Computed values

Task: estimate the SevenNet-l3i5 (machine-learned potential) result for tetragonal Ba1 Sc1 Sn1 (P4/nmm) (remark: doubtful: it relaxed to a cell whose proportions differ from the given one's by over 8%).
Answer: elastic constant C44 13.86 GPa, ν_H 0.291, longitudinal sound speed in the polycrystalline material 2.962 km s⁻¹, transverse elastic wave velocity in the polycrystal 1.608 km s⁻¹ and Debye temperature from elastic constants 163.6 K

Task: estimate the HSE06 result for Cr5MoSi2 (P-4m2).
Answer: heat of formation 0.36 eV/atom

Task: estimate the PBEsol result for rhombohedral Au1 Cd1 Ni1 Sr1 (R3m) (+4.5% biaxial strain in the (11-20) plane, other dimensions held) (remark: without LO-TO splitting).
Answer: highest Γ-point phonon frequency 181 cm⁻¹

Task: estimate the PET-MAD-S 1.6 (machine-learned potential) result for trigonal Pd1 Se8 Sr1 V2 (P-3).
Answer: volume per atom 24.7 Å3/atom

Q: What does r2SCAN give for orthorhombic La1 Mn2 Os2 P4 Y1 (C222)?
A: The ρ is 8.765 g/cm3, the average nearest-neighbor distance ⟨d_NN⟩ is 2.458 Å, the lattice constant a is 5.682 Å, the unit-cell parameter b is 9.870 Å, the lattice parameter c is 5.689 Å and the avg. NN distance at the Os site (4 neighbors) is 2.288 Å.

Q: What does r2SCAN give for trigonal Mg1 S4 Se2 Zn5 (P3m1)?
A: The lattice constant a is 3.898 Å, the lattice parameter c is 19.24 Å, the ρ is 4.180 g/cm3, the average nearest-neighbor distance ⟨d_NN⟩ is 2.369 Å, the minimum first-shell coordination distance d_min of Se is 2.420 Å and the distance from selenium to the furthest atom in its first coordination sphere is 2.482 Å.

Q: What does rVV10 give for Ag2WS4 (I-42m) (+3% uniaxial strain along [100])?
A: The strain-induced change in total energy is 3.874 meV per atom and the uniaxial stress (tension positive) is 1.622 GPa.

Q: What does HSE06+D3(BJ) give for monoclinic At6 F3 La1 Y2 (Cm)?
A: The volume per atom is 29.1 Å3/atom.